First-principles data

DFT-PBEsol predicts that PdY$_{2}$Te (space group R3m) has a lowest optical phonon at the zone centre (negative if imaginary) of 96.47 cm⁻¹, a resistivity from phonons at 300 K (in the basal plane) of 72.83 μΩ cm, a resistivity from phonons at 300 K (along c) of 100.7 μΩ cm, an electron-phonon coupling constant λ of 0.329 and an electrons' mean free path at 300 K of 5.920 nm.

MACE-MPA-0 (machine-learned potential) gives RbK2P (space group Fm-3m) a lowest optical phonon at the zone centre (negative if imaginary) of 75.95 cm⁻¹.

PET-OMat-S (machine-learned potential) predicts that WNi3In2 (space group P4/mmm) has a lowest optical phonon at the zone centre (negative if imaginary) of 77.89 cm⁻¹.

PBEsol+D3(BJ) predicts that GaAlSe$_{5}$ (space group I-4) (at 2 GPa) has a lowest optical phonon at the zone centre (negative if imaginary) of 85.56 cm⁻¹, a mean electronic relative permittivity of 13.08, a long-wavelength refractive index (mean over directions) of 3.616 and a birefringence (extraordinary less ordinary index) of -0.904.

optPBE-vdW gives LuBa$_{2}$PO$_{6}$ (space group Fm-3m) (+0.8% isotropic strain within the (001) plane) a lowest optical phonon at the zone centre (negative if imaginary) of 131.9 cm⁻¹.

hybrid DFT (HSE06) predicts that Sc$_{2}$SbAsO$_{6}$ (space group R3m) (+1.6% biaxial strain in (10-10), no Poisson relaxation) has a lowest optical phonon at the zone centre (negative if imaginary) of 72.13 cm⁻¹.

DFT-PBEsol predicts that Bi2AsN (space group P4/mmm) (on the lattice of Y2AsN) has a lowest optical phonon at the zone centre (negative if imaginary) of -217.1 cm⁻¹.

DFT (r2SCAN) gives ordered In$_{0.6}$Al$_{0.4}$As (space group I-4m2) a lowest optical phonon at the zone centre (negative if imaginary) of 47.65 cm⁻¹, a mean lattice thermal conductivity at 300 K of 15.83 W/(m K), a lattice thermal conductivity across the c axis at 300 K of 18.67 W/(m K) and a mean lattice thermal conductivity at 300 K with a single isotope of each element of 15.85 W/(m K).